{"compound": "α-quartz SiO2", "space_group": "P3221", "system": "B on Si's site next to Sn on Si's site, charge -1", "method": "DFT-r2SCAN", "remark": "such values missed their lab check", "initial-state O 1s binding-energy shift from the perfect crystal (one atom 0.8 Å from the defect's centre) [eV]": -1.61, "initial-state O 1s binding-energy shift from the perfect crystal (one atom 1.9 Å from the defect's centre) [eV]": -1.67, "initial-state O 1s binding-energy shift from the perfect crystal (one atom 2.5 Å from the defect's centre) [eV]": -1.89, "initial-state O 1s binding-energy shift from the perfect crystal (one atom 2.6 Å from the defect's centre, the lower in value of 2 sorts there) [eV]": -1.86, "initial-state O 1s binding-energy shift from the perfect crystal (one atom 2.6 Å from the defect's centre, the higher in value of 2 sorts there) [eV]": -0.97, "initial-state O 1s binding-energy shift from the perfect crystal (one atom 2.9 Å from the defect's centre) [eV]": -0.95}
{"compound": "amorphous ternary oxide containing indium and zinc in a mole ratio of 1 to 3", "system": "O atom (bonded to 4 Zn; 3.02 Å from the defect) at an O vacancy holding one H (charge -1; as H on metal; the missing O was bonded to 4 Zn; nearest metals Zn at 1.3 Å, Zn at 1.7 Å, Zn at 1.7 Å, Zn at 2.8 Å and In at 3.3 Å)", "method": "HSE06 on r²SCAN geometries", "remark": "such values missed their lab check; a learned potential made the glass; it may ionize in a larger cell; metals trap two of the electrons, and in HSE06 such forms are almost never as stable as charge +1; includes a lasting rearrangement of the glass", "quadrupole coupling C_Q of ¹⁷O [MHz]": 2.83}
{"compound": "gas-phase dissociative ionization e⁻ + ZnMe(OSiH3) → ZnMe⁺ + SiH3O + 2 e⁻", "method": "ωB97M-V//ωB97X-D3(BJ)", "remark": "not checked against measurements", "thermochemical threshold energy at 0 K [eV]": 11.91}
{"compound": "beta-Si3N4", "system": "Mg at the Si position, in its lowest form at each charge", "method": "DFT-r2SCAN", "remark": "not checked against measurements", "lowest principal value of the elastic dipole (positive if it expands the crystal) (charge -2, Fermi level at the valence band top) [eV]": 11.5, "middle principal value of the elastic dipole (positive if it expands the crystal) (charge -2, Fermi level at the valence band top) [eV]": 17.7, "highest principal value of the elastic dipole (positive if it expands the crystal) (charge -2, Fermi level at the valence band top) [eV]": 19.6}